Simulation summary

DFT-LDA predicts that Cs2Au4AsP (Amm2) (remark: doubtful: it includes the strain energy of another functional's geometry) has an energy of mixing from CsAu2P and CsAu2As in the Cmcm structure of 4.379 meV/atom.